DFT results

Compound	Functional	Remark	Result
MgB$_{9}$N(10$\bar{1}$1) on a HfS$_{3}$(001) substrate	r²SCAN+rVV10	-	ideal work of separation 1.38 J/m^2; smallest cross-interface atomic separation 1.89 Å; interfacial dipole -0.22 eV
monolayer antimonene on Au(100)	r²SCAN+rVV10 with HSE06 band edges	this method failed a lab check: a barrier's change between two contacts, against spectra	n-type SBH 0.771 eV; p-type SBH 0.698 eV
crystalline HfPb on amorphous ZrO$_{2}$	DFT-r2SCAN	a learned potential made the glass	Φ$_{m}$,vac (separated metal slab) 3.773 eV; unrelaxed W$_{sep}$ 2.964 J/m^2
Bi$_{3}$Ba on amorphous HfO$_{2}$	DFT-r2SCAN	a learned potential made the glass; this method failed a lab check: effective work function on HfO₂	gate electrode EWF 3.541 eV
Cr$_{3}$Si/Si(111) metal-semiconductor junction, with interfacial Ir	r²SCAN with HSE06 band edges	this method failed its lab check	n-type SBH 0.73 eV; p-type SBH 0.39 eV
interface of MgS$_{1-x}$Te$_{x}$ (x = 0.25) with MgSe, strained to ZnSe$_{0.0625}$Te$_{0.9375}$ (001)	HSE06 + spin-orbit coupling	-	CBO (MgSe − MgS$_{0.75}$Te$_{0.25}$) -0.143 eV; VBO (MgS$_{0.75}$Te$_{0.25}$ − MgSe) 0.558 eV; calculated energy gap of MgS$_{0.75}$Te$_{0.25}$ 3.002 eV; calculated energy gap of MgSe 3.418 eV
Ba(110) on Al-ended LiAlO2(101) (γ-LiAlO2 structure)	r²SCAN+rVV10	-	interfacial separation 1.38 Å
Rh$_{2}$Sb/AlGaN$_{2}$(0001) metal-semiconductor junction	DFT-r2SCAN	-	specific interface energy γ$_{i}$ 1.77 J/m^2
ScAl3 on O-terminated diamond(111)	r²SCAN with HSE06 band edges	this method failed its lab check	n-type SBH 3.68 eV; p-type SBH 1.61 eV
monolayer SnO on Au(111)	r²SCAN+rVV10 with HSE06 band edges	this method failed a lab check: a barrier's change between two contacts, against spectra	n-type SBH 1.461 eV; p-type SBH 2.528 eV
Sc$_{3}$Si$_{5}$/Si(111) metal-semiconductor junction, with interfacial N	r²SCAN with HSE06 band edges	this method failed its lab check	n-type SBH 0.21 eV; p-type SBH 0.91 eV
ZrGe$_{2}$/Ga$_{2}$AsP(110) metal-semiconductor junction	r²SCAN with HSE06 band edges	this method failed a lab check: a barrier's change between two contacts on one III–V crystal; this method failed a lab check: a barrier's change between two nitrides or other such compounds on Si or Ge	n-type SBH 1.00 eV; p-type SBH 0.81 eV
Ir3Sn on amorphous ZrO2	DFT-r2SCAN	a learned potential made the glass; this method failed a lab check: effective work function on HfO₂	gate electrode EWF 4.493 eV
PdSe$_{2}$/PtSe$_{2}$ heterobilayer	r²SCAN+rVV10 with HSE06 band edges	this method failed a lab check: barrier for holes	VBO (PtSe$_{2}$ − PdSe$_{2}$) 0.140 eV
Ta$_{3}$Ag on amorphous ZrO$_{2}$	DFT-r2SCAN	a learned potential made the glass; this method failed a lab check: effective work function on HfO₂	gate electrode EWF 3.904 eV
P63/mmc Re(10-11) on R-3 MgTiO3(01-12)	r²SCAN+rVV10	this method failed a lab check: work of separation	ideal work of separation 2.19 J/m^2